The reaction Hf-O + NH3 → Hf-NH2 + H-O of one molecule with one Hf-O bond in Hf2Si2O5N2 glass (at one 2.24 Å bond chosen for a low-lying TS, where the attacked Hf has 6 O neighbors and the leaving O has 1 Si and 2 Hf, at 98° and 142° to the bond) was studied in rev-vdW-DF2 on r2SCAN+rVV10 geometries (remark: barely checked against measurements; a learned potential made the glass; other bonds change too; probably about 0.2 eV too low, to judge by coupled cluster on molecules; the search is unsure in glasses with a metal; includes a lasting rearrangement of the glass), where its transition-state energy (relative to the free gas and the empty glass) equals -0.17 eV.
A C atom (bonded to H and 2 C, and to Pt of the surface; one of 3 alike) of intact adsorbed pyridine on clean Pt(111) surface (surface concentration Γ = 0.94 nm⁻²) was studied in RPBE ΔSCF on r2SCAN+rVV10 geometries (remark: its lab check passed, but had no case like this), where its core-level C 1s binding energy (from the Fermi level, calibrated to one measured line) equals 284.35 eV.
The O recoil in InGaZnO4 (layered Ga/Zn-ordered structure (b < a < c), PKA bonded to 3 In and 1 Zn, 182-atom supercell at 0 K, recoil about 3° off [-100], 30° from aiming at a bonded neighbour, passing 1.1 Å from the In atom 1.9 Å ahead, one trajectory after a 17.2 eV recoil) was studied in PBEsol on r2SCAN geometries (remark: not checked against measurements; may be off, as a trajectory didn't conserve energy well; may depend on the k-points and the cell's size), where its potential energy over the perfect crystal's (at the trajectory's highest frame) equals 11.73 eV.
Within r2SCAN+rVV10//rev-vdW-DF2, the reaction Ru(chd)* → Ru(cyclo[CH2CHCHCHCHCH])* + H* on Al/Ru-terminated RuAl(110) (chd: 1,3-cyclohexadiene) (remark: the same calculation in rev-vdW-DF2 missed its lab check; the barrier may be too low, as DFT didn't follow the whole path; the slab's lower magnetic state isn't used) is found to have an activation barrier from the adsorbed reactant of 0.40 eV.
the vaporization of 1/2 Ni2(C8H20O4Sb)4(s) as NiC16H40O8Sb2(g) (P-1 molecular crystal with 1 formula unit in the primitive unit cell) was studied in r2SCAN-D4//rev-vdW-DF2 (remark: the same calculation in rev-vdW-DF2 missed its lab check on differences between like compounds), where its static sublimation energy (no vibrations) equals 206.5 kJ/mol and its sublimation enthalpy at 298 K (estimated as the static energy minus 2RT) equals 201.6 kJ/mol.
a shorted FeCAP made of (001)-oriented Pca21 Hf0.5Zr0.5O2 and Mo(110) electrodes (8-cation-plane ordered-alloy film, bcc Mo electrodes strained to the film's in-plane lattice, abrupt monodomain model, P referenced to cubic fluorite, top electrode's interfacial plane replaced by Nb, polarization directed toward the top interface) was studied in TASK on r2SCAN+rVV10 geometries (remark: not checked against measurements), where its shift of the top interface's electron barrier from the unmodified interface's equals -0.38 eV.
Within r²SCAN, Ge solute at the (10-13)[1-210] symmetrical tilt grain boundary in hcp Ru (solute on the most highly compressed Ru site, 0.67 nm² of boundary per solute atom) (remark: this method missed its lab check) is found to have a segregation energy from a substitutional site in bulk Ru (negative if bound) of -0.34 eV.
Within r²SCAN, an In atom (neighbours O at 2.08, 2.09, 2.15, 2.23, 2.38 and 2.40 Å; nearest metal Ga at 2.96 Å; 6.86 Å from the defect) at an O vacancy holding one H (charge 0; as H on metal; the missing O was bonded to 3 Ga; nearest metals Ga at 2.1 Å, Ga at 2.3 Å, Ga at 2.5 Å, Ga at 3.2 Å and In at 3.4 Å) in amorphous InGaO_x (In/Ga = 1/5) (remark: a learned potential made the glass; this form is never the stable one in HSE06) is found to have a net s spin on the atom (in its PAW sphere) of 0.002 electrons, a net p spin on the atom (in its PAW sphere) of 0.000 electrons and a net d spin on the atom (in its PAW sphere) of 0.000 electrons.
the amorphous phase of Ta60Al15C25 (prepared by melt quenching, static atoms) was studied in r2SCAN + Kubo-Greenwood on PBEsol geometries (remark: this method missed its lab check on glasses; a learned potential made the glass), where its residual resistivity equals 193 μΩ cm.
Se at the O position in monoclinic ZrO2 (No. 14) (charge +3, spin 1/2, on the O site with 3 Zr at a mean 2.09 Å, about C1 symmetry, nucleus: O with 3 Zr at 2.07 to 2.18 Å, 2.49 Å from the atom with the most spin) was studied in HSE (remark: this charge is never the stable one), where its net p spin on the atom (in its PAW sphere) equals 0.113 electrons.
A Si atom (in C3H9Si; bonded to 3 C, and to F of the surface) of reacted SiMe3Cl (split into C3H9Si (on F) and Cl (on Zn)) on wurtzite ZnO(10-10) bearing 11.9 F per nm² after fluorination (surface concentration Γ = 0.75 nm⁻²) was studied in r2SCAN+rVV10 (remark: the surface is metastable, as it has a lower form; other products may be lower), where its bond length Si-C equals 1.85 Å, its bond length Si-F (to the surface) equals 1.67 Å and its height above the adsorbate-free surface's top heavy atom equals 1.7 Å.
Within r2SCAN molecular dynamics, the Te recoil in Sb2Te3 (tetradymite structure, PKA bonded to 6 Sb, 140-atom supercell at 0 K, r2SCAN+rVV10 lattice constants, recoil direction [0.07 -1 0.93 0.13], 47° off the nearest bond direction, impact parameter 1.9 Å to the Te atom 4.0 Å ahead, single trajectory at a PKA energy of 13.1 eV) is found to have a potential energy over the perfect crystal's (at 881.9 fs) of 6.91 eV.
*CH3NH2 → *CH3 + *NH2 on the Al-terminated (10-11) facet of Ni2Al3 was studied in harmonic transition-state theory on RPBE//rev-vdW-DF2, where its log10 of the forward rate constant in s⁻¹ (200 °C) equals -1.5, its log10 of the forward rate constant in s⁻¹ (300 °C) equals 1.3, its log10 of the forward rate constant in s⁻¹ (400 °C) equals 3.3, its log10 of the backward rate constant in s⁻¹ (300 °C, per site at unit coverages) equals -13.5 and its log10 of the reaction probability per collision from the gas (300 °C) equals -8.8.
Within DD-RSH-CAM, an Ag interstitial in ordered Ga0.25Al0.75P (No. 215) (ordered alloy) (remark: a lower state may be missing; this method missed its lab check) is found to have a highest stable charge of 1 e and a lowest stable charge of -1 e.
Within DD-PBE0 on HSE06 geometries, Na at the Ga position in zinc blende GaAs (No. 216) (charge -1, spin 1/2, about C3v symmetry, nucleus: As with 3 Ga at 2.44 Å and 1 Na at 2.68 Å, with the most spin) (remark: rough, as it's sensitive to the k-mesh) is found to have a quadrupole coupling eQVzz/h of ⁷⁵As of 35.6 MHz.
A defect pair of an O vacancy and Al at the La position in hexagonal La2O3 (charge -1, at a 4-fold site of O, C1 but nearly Cs symmetry, local vibrational mode: the highest of 2) was studied in r²SCAN (remark: its lab check passed, but had no case like this), where its isotope shift of the harmonic wavenumber (¹⁸O in place of ¹⁶O at an O 1.84 Å from the defect's Al) equals -6.0 cm-1.